formula; symmetry; case; functional; remark; isotropic HFCC of ²⁹Si [MHz]; b(²⁹Si) (A∥ = a + 2b) [MHz]
diamond cubic Si; Fd-3m; vacancy of Si next to a vacancy of Si, charge +1, spin 1/2, about C2h symmetry, nucleus: Si with 4 Si at 2.34 to 2.38 Å, 3.86 Å from the atom with the most spin, mean of 4 alike; r2SCAN on HSE06 geometries; "the ground state is unsure; not the lowest state that a search found; the isotropic part lacks core polarization"; -19.6; -1.71